Calculated properties

Task: estimate the r²SCAN result for HfOs₂Ta₂ [I4/mmm, No. 139].
Answer: net magnetization 0.00 μB per atom

Task: estimate the vdW-DF-cx result for TaTe₆W₂ [Cm, No. 8].
Answer: net magnetization 0.00 μB per atom

Q: What does r²SCAN give for Cu₂S₂Sr [P3̄m1, No. 164]?
A: The net magnetization is 0.00 μB per atom.

Q: What does r²SCAN give for Cs2GaReO6 [P-1]?
A: The net magnetization is 0.00 μB per atom.

Task: estimate the r²SCAN result for BaGe₂Li [Pnma, No. 62].
Answer: net magnetization 0.00 μB per atom

Task: estimate the HSE result for stishovite (silica).
Answer: net magnetization 0.00 μB per atom

Q: What does r²SCAN+U give for pyrochlore In₂Mn₂O₇?
A: The net magnetization is 0.55 μB per atom.

Q: What does GGA-PBE give for LuAsO₄ (lutetium arsenate) [Cmcm, No. 63]?
A: The net magnetization is 0.00 μB per atom.

Q: What does r²SCAN give for CsTlF3 [R-3]?
A: The net magnetization is 0.00 μB per atom.

Q: What does r²SCAN give for Hg₄Sr [Imma, No. 74]?
A: The net magnetization is 0.00 μB per atom.

Q: What does r²SCAN+rVV10 give for BrF₄GaRb₂ [P4/mmm, No. 123]?
A: The net magnetization is 0.00 μB per atom.

Q: What does r²SCAN give for AgHg [P-6m2]?
A: The net magnetization is 0.00 μB per atom.

Q: What does r²SCAN give for fcc radium?
A: The net magnetization is 0.00 μB per atom.

Task: estimate the GGA-PBE result for Ba₂GaH₉Zn [R3, No. 146].
Answer: net magnetization 0.00 μB per atom

Task: estimate the r²SCAN result for Rh₃Y₅ [P6₃/mcm, No. 193].
Answer: net magnetization 0.00 μB per atom

Task: estimate the r²SCAN result for AsLaNNi [P4/nmm, No. 129] (remark: the magnetic order is undecided).
Answer: net magnetization 0.12 μB per atom

Q: What does r²SCAN give for wurtzite lithium bromide?
A: The net magnetization is 0.00 μB per atom.

Task: estimate the r²SCAN result for CuInMoO5 [C2].
Answer: net magnetization 0.00 μB per atom

Task: estimate the r²SCAN+U result for ilmenite-type manganese metagermanate [R3̄, No. 148].
Answer: net magnetization 0.00 μB per atom

Q: What does r²SCAN give for BaH₇Rh₂ [Cmmm, No. 65]?
A: The net magnetization is 0.00 μB per atom.

Task: estimate the r²SCAN result for CaP₂Pa [Fd3̄m, No. 227].
Answer: net magnetization 0.12 μB per atom

Task: estimate the r²SCAN result for BaN₂Ta [P4/nmm, No. 129].
Answer: net magnetization 0.11 μB per atom

Q: What does r²SCAN+rVV10 give for CsCoTi2O6 [C2/m]?
A: The net magnetization is 0.00 μB per atom.

Task: estimate the r²SCAN result for Cu₅Li₉Si₅ [I4̄, No. 82].
Answer: net magnetization 0.00 μB per atom

Task: estimate the r²SCAN+rVV10 result for InTb₂Tc [Fm3̄m, No. 225] (remark: 4f moments left out).
Answer: net magnetization 0.00 μB per atom

Q: What does r²SCAN+rVV10 give for AlHgS₂ [P2₁/c, No. 14]?
A: The net magnetization is 0.00 μB per atom.

Q: What does HSE06+D3 give for Ba₃H₄S₅ [P3̄m1, No. 164]?
A: The net magnetization is 0.00 μB per atom.

Q: What does r²SCAN+rVV10 give for KGaBr₄ (potassium tetrabromogallate) [I4₁/a, No. 88]?
A: The net magnetization is 0.00 μB per atom.

Q: What does r²SCAN+rVV10 give for Na2CaHg [Pmmn]?
A: The net magnetization is 0.00 μB per atom.

Q: What does r²SCAN give for Sc₂Sn₇ [Immm, No. 71]?
A: The net magnetization is 0.00 μB per atom.

Q: What does HSE give for ThNCl [R-3m]?
A: The net magnetization is 0.00 μB per atom.

Q: What does r²SCAN+rVV10 give for Cl₂CoSe₂ [P2/m, No. 10]?
A: The net magnetization is 0.00 μB per atom.